| Formula | Space group | System | Theory | Remark | Result |
|---|---|---|---|---|---|
| clean (0001)-oriented α-Al2O3 surface | - | C atom (bonded to 3 H and Ga, and to Al of the surface) of intact adsorbed GaMe3, coverage 0.73 per nm² | PBEsol ΔSCF on r2SCAN+rVV10 geometries | not checked against measurements; at best metastable, as a reacted form is lower | C 1s XPS chemical shift vs. gas-phase Ga(CH3)3 (C bonded to 3 H and Ga) 0.00 eV |
| reaction CH2FCH=CH2(g) → CH2FCHCH(g) + H(g) | - | parent molecule: 3-fluoropropene | r2SCAN-D4//ωB97X-D3(BJ) | not checked against measurements | ΔE_diss(0 K) 4.54 eV |
| wurtzite GaN with Sc on 16.7% of the cation sites | - | (0001) film at -1% biaxial strain, one quasi-random Ga40Sc8N48 cell, uniform polarization reversal through the layered hexagonal structure | DFT-PBEsol | - | c-axis spontaneous polarization, half the polarization change on switching 130.5 μC cm⁻² |
| (10-14) MgCl2 surface | - | reaction Mg(HCOO)* + Cl* + HCOOH(g) → Mg(HCOO)2* + HCl(g) at a top Mg atom (originally bonded to 5 Cl), 1.56 nm² cell | r2SCAN+rVV10 | not checked against measurements | reaction energy of the ligand uptake step -0.20 eV |
| the gas-phase reaction SiF3(SMe) → SiF3 + SMe | - | - | a collision-limit estimate on ωB97M-V//PBE0-D3(BJ) | not checked against measurements | log10(k∞,max/s⁻¹) at 200 °C -25.0; log10(k∞,max/s⁻¹) at 300 °C -17.4; log10(k∞,max/s⁻¹) at 400 °C -12.1 |
| gaseous RuH(N(SiH3)2)(chd)(CO)2 | - | chd: 1,3-cyclohexadiene | ωB97X-D3(BJ) | a species has a lower, rearranged form | permanent electric dipole moment (μ) 3.13 D |
| an antiparallel bilayer of GaSe-type AlTe on InSe sliding from AbbA BaaB to AbbA CbbC stacking | - | sites lettered from the bottom, anions in capitals, strained to a common lattice | r2SCAN+rVV10 | not checked against measurements | cell parameter a 4.042 Å; biaxial lattice strain on InSe 0.93 %; biaxial strain of the GaSe-type AlTe layer -0.86 %; change in the vacuum-to-vacuum electric potential difference, top minus bottom 4.3 mV; switchable out-of-plane polarization P_2D (half the absolute change in dipole per area) 0.019 pC/m; interlayer binding energy (in AbbA BaaB stacking) 14.41 meV/Å² |
| amorphous In2O3 | - | O atom (neighbours In at 2.10 Å (which has 5 O), In at 2.15 Å (6 O), In at 2.26 Å (6 O)), defect-free, quenched sample 2, 1 eV broadening, energy scale calibrated to ZnO's measured peak | r2SCAN with half a core hole | not checked against measurements; a learned potential made the glass | cross section at the 1st of 3 maxima in the O K-edge NEXAFS spectrum 0.97 Mb; σ_peak (O K-edge, 2nd of 3 peaks) 1.02 Mb; O K-edge XANES peak cross-section (peak 3 of 3) 0.39 Mb |
| rutile TiO2 with 1 Al for Ti and 1 Ta for Ti in 16 formula units | - | lowest arrangement found, stress-free, space group Fmmm, the ideal rutile cell's axes a ≤ b | PBEsol on r2SCAN+rVV10 geometries | not checked against measurements | average titanium Born charge along a 6.15 e; mean Born charge of titanium in the b direction 6.15 e; mean titanium Born dynamical charge along c 7.44 e; average tantalum Born charge along a 6.87 e; mean Born charge of tantalum in the b direction 6.87 e; mean tantalum Born dynamical charge along c 8.93 e |
| uncovered Cu(111) compared with a SiOCH surrogate, methylated amorphous SiO2 carrying 2.8 Si-bound CH3 and 1.4 OH per nm² | - | initial uptake of RuO4 after the inhibitor hexafluoroacetylacetone (enol) (100 Pa; a full layer wherever it stays), precursor at 10 Pa | transition-state theory on r2SCAN+rVV10 (no better than guessing on published processes) | this method missed its lab check on sticking probabilities; first steps on ideal surfaces, not a film's selectivity; one patch of a glass that a learned potential made; the slab may have a lower form; this approach missed its lab check on selectivity; uptake on Cu(111) may be too high; uptake on SiOCH may be too low | log10(R_Cu(111)/R_SiOCH) for uptake at 150 °C 13.2; log10(R_Cu(111)/R_SiOCH) for uptake at 250 °C 11.5; log10(R_Cu(111)/R_SiOCH) for uptake at 350 °C 10.2 |
| InGaZnO4 in a low-density amorphous state at 4.75 g/cm³ | - | O atom (bonded to 3 In; 3.88 Å from the defect) at interstitial H (charge +1; as a hydroxyl; nearest metals In at 2.6 Å, In at 2.6 Å, Zn at 3.7 Å, Zn at 3.7 Å and Zn at 3.8 Å) | DFT (r2SCAN) | not checked against measurements; a learned potential made the glass; without the cell's charged background, about 0.2 eV higher per unit of positive charge; with the core hole its sign may differ | O 1s BE shift (initial state only) vs. mean O BE of the defect-free film 0.22 eV; O 1s binding energy shift in the initial-state approximation, relative to the same atom without the defect -0.01 eV |
| gaseous Al(CH3CH(CH2)CH3)2(CH3O) | - | 10 Pa in 100 Pa of N2 | unimolecular rate theory on ωB97M-V//PBE0-D3(BJ) | this method missed its lab check on main-group rates | log10 of the total first-order rate constant for one-step unimolecular decomposition, in s⁻¹, at 100 °C -10.0; log10 of the total first-order rate constant for one-step unimolecular decomposition, in s⁻¹, at 200 °C -5.1; log10 of the total first-order rate constant for one-step unimolecular decomposition, in s⁻¹, at 300 °C -1.9; log10 of the total first-order rate constant for one-step unimolecular decomposition, in s⁻¹, at 400 °C 0.3; temperature giving a total first-order rate constant of 0.01 s⁻¹ for one-step unimolecular decomposition 295 °C |
| diamond cubic Si | Fd-3m | nitrogen–aluminum defect pair (N_Si–Al_Si), in its lowest form at each charge | DFT (r2SCAN) | - | P_min (q = 0), lowest principal value of the elastic dipole tensor Pij (P > 0 for expansion) -13.6 eV; intermediate eigenvalue of the elastic dipole tensor in charge state 0 (positive for lattice expansion) -13.6 eV; maximum eigenvalue of the elastic dipole tensor Pij for q = 0 (positive = expansive) -12.7 eV |
| bare Cu(111) slab | - | one impact of a neutral 15 eV Ar atom, incident along the normal, aimed at a point 0.1 Å from the highest Cu atom, on a line that passes 0.10 Å from Cu at the top and 1.36 Å from Cu 2.1 Å below the top, slab at 0 K | r2SCAN molecular dynamics | not checked against measurements; one trajectory, not a mean | KE of reflected Ar 2.47 eV; ratio of outgoing to incoming kinetic energy for scattered argon 16.5 %; polar emission angle of reflected argon, measured from the target normal 11 °; lab-frame scattering angle of reflected Ar w.r.t. its incident direction 169 ° |
| aqueous oxidation of the Si-H bond of Si(OSiH3)3-H (a cluster model of silicon's native oxide) by H2O2 with H3O⁺ | - | 3 further explicit waters, etchant at 1 mol/L, its parts already together, a second alternative to the lowest path found, multistep oxidation | ωB97M-V/C-PCM//B3LYP-D4 | this method missed its lab check | maximum Gibbs energy rise from the reactants or any minimum to a later transition state at 25 °C 152.6 kJ/mol |
| silicon–hydrogen bond hydrolysis by liquid water for silicon modeled as a Si(SiH3)3-H cluster | - | 3 further explicit waters, in pure water, an alternative to the lowest path found, direct path with no adduct | LC-ωPBE-D3(BJ)/SMD//B3LYP-D4 | this method missed its lab check | maximum Gibbs energy rise from the reactants or any minimum to a later transition state at 25 °C 147.2 kJ/mol |
| a-InGaZnO (In:Ga:Zn = 1:4:1) | - | Zn atom (bonded to 4 O at 1.92 to 2.46 Å), defect-free, quenched sample 1 | DFT (r2SCAN) | such values missed their lab check; a learned potential made the glass; the sign means little, as η is near 1 | QCC C_Q for Zn-67 34.8 MHz; quadrupolar asymmetry parameter ηQ 0.96 |
| exchange reaction RuCl2(CO)3(g) + Si2H6(g) → RuHCl(CO)3(g) + SiH3SiH2Cl(g) | - | - | PW6B95-D3(BJ)//ωB97X-D3(BJ) | not checked against measurements | enthalpy of activation at 298 K (singlet pathway, from separated reactants) -54.7 kJ/mol |
| amorphous In-Ga-Zn oxide (In:Ga:Zn = 1:2:1) | - | O atom (bonded to 1 Ga and 2 Zn; to 2 Ga and 1 Zn without the defect; 3.40 Å from the defect) at interstitial H (charge +1; as a hydroxyl; nearest metals Ga at 2.4 Å, Ga at 2.4 Å, Ga at 2.7 Å, Ga at 2.8 Å and Ga at 3.2 Å) | LAK on r2SCAN geometries | such values missed their lab check; a learned potential made the glass; includes a lasting rearrangement of the glass | ¹⁷O NMR quadrupolar coupling parameter C_Q -2.91 MHz |
| adsorbed acacH on Co(0001) | - | Hacac: acetylacetone (enol) | rev-vdW-DF2 | - | change in zero-point energy upon adsorption -0.02 eV; net Bader charge of the adsorbate -0.75 e; work function shift on adsorption at 1 adsorbate per 0.85 nm² -1.00 eV; highest-frequency harmonic mode of the adsorbate 3333 1/cm |
| a-InGaZnO (In:Ga:Zn = 5:1:3) | - | In atom (neighbours O at 2.10, 2.13, 2.16, 2.17 and 2.37 Å; nearest metal Zn at 3.14 Å; 4.16 Å from the defect) at an O vacancy (charge +1; the missing O was bonded to 3 In and 1 Zn; nearest metals Zn at 1.8 Å, In at 2.1 Å, In at 2.2 Å, In at 2.8 Å and Zn at 3.0 Å) | DFT (r2SCAN) | a learned potential made the glass; it may ionize in a larger cell; this form is never the stable one in HSE06 | site-projected s spin magnetisation (PAW sphere) 0.006 electrons; atomic p spin population (PAW sphere) 0.001 electrons; d contribution to the atomic spin moment inside the PAW sphere 0.000 electrons |
| β-Mo2N | - | - | RPBE//rev-vdW-DF2 | not checked against measurements; has imaginary modes | Gibbs formation energy at 200 °C under 1 bar N2, from solid Mo, harmonic phonons -0.025 eV per atom; Gibbs formation energy at 300 °C under 1 bar N2, from solid Mo, harmonic phonons 0.000 eV per atom; Gibbs formation energy at 400 °C under 1 bar N2, from solid Mo, harmonic phonons 0.025 eV per atom |
| gas-phase reaction RhCp(CO)(PMe3) → RhCp(CO) + PMe3 | - | - | ωB97M(2)//PBE0-D3(BJ) | not checked against measurements; a ground state's spin is unsure | BDE_298 267.9 kJ/mol |
| AlN(10-10), with one NH2 on each top Al and one H on each top N, after adsorbing 1.1 HCl per nm² | - | removal of one surface atom as NH3(g), 0.93 nm² cell | HSE06//r2SCAN+rVV10 | not checked against measurements; an upper bound | lowest-energy removal cost among the sites examined, any ligands taken off the surface 0.40 eV |
| cubic BN | F-43m | germanium at the boron position, charge +1, no free-carrier scattering, 1e20 defects/cm³ | PBEsol (partly with r2SCAN force constants) + T-matrix and Boltzmann transport | the same calculation in r2SCAN missed its lab check on dopants that give free carriers; the defect's scattering is probably a little low; from a small supercell, whose images affect the defect strongly | lattice thermal conductivity reduction at room temperature 59 %; thermal resistivity increment ΔW (300 K) 1.6 m K/kW |
| Si dangling-bond defect of the Si_2O≡Si type near the interface of HfO2 on Si(001) | - | 0.4 Å into the Si from interface 1, the upper (001) face of Si against HfO2, total charge 0, reaction: Si• + H2 → Si-H + H | DFT (r2SCAN) | one path at one site in one model; the released atom ends up bonded, not free; the same calculation in HSE06 missed its lab check | forward activation energy 0.71 eV |
| the gas-phase dissociation AlCl3(py)⁺ → AlCl2(py) + Cl⁺ | - | py: pyridine | ωB97M-V//ωB97X-D3(BJ) | not checked against measurements | ΔE_diss(0 K) 8.67 eV |
| single gas-phase pair of neutral Ar and Br atoms | - | lowest electronic state found, head-on collision, by centre-of-mass energy | scalar-relativistic r2SCAN | not checked against measurements | turning-point distance for a collision energy of 1000 eV 0.532 Å; turning-point distance for a collision energy of 3000 eV 0.3578 Å |
| wurtzite GaN | - | vacancy–boron defect pair (V_Ga–B_Ga), charge -3, C1 symmetry, local vibrational mode: the highest of 6 found about its light atoms, mainly a stretch of N-B | PBEsol at r2SCAN's lattice | the defect has a further local mode, which wasn't calculated; further local modes may be missing | wave number within the harmonic approximation 930 1/cm |
| V_O in a Ti3AlC(001)/m-HfO2(001)/Ti3AlC(001) stack | - | 7.4 Å from the electrode's outer plane at interface 1, in the monoclinic HfO2, at a site bonded to 3 Hf, 7.5×10¹³ per cm² | DFT (r2SCAN) | one site in one model | stable charge state for EF at the electrode Fermi level 0.00 e; number of electrons transferred from the defect to the electrode (Bader) 0.01; shortest Hf–Hf interatomic distance across the vacancy 3.29 Å |
| rupture of the silicon–oxygen bond of the low-k organosilicate model compound Si(CH3)2(OH)-OH by HF in an aqueous medium | - | 3 further explicit waters, etchant at 1 mol/L, associative path | r2SCAN-D4/SMD//B3LYP-D4 | this method missed its lab check; in ωB97M-V/SMD it lies below a neighboring minimum, so is no barrier from that side | Gibbs free energy ΔG at 25 °C of the second transition state, involving cleavage of the Si–O bond and 2 hydrogen transfers, referenced to infinitely separated reactants 67.9 kJ/mol |
| aqueous C7H5O2⁻ | - | singlet; ligand, in any protonation state: benzoate | ωB97M-V/SMD//B3LYP-D4 with no outer waters | - | ε_HOMO -9.283 eV; LUMO eigenvalue (state may have diffuse character) 1.095 eV; ΔE_solv (continuum model) -278.7 kJ/mol; dipole moment (origin at the center of mass) 13.44 D |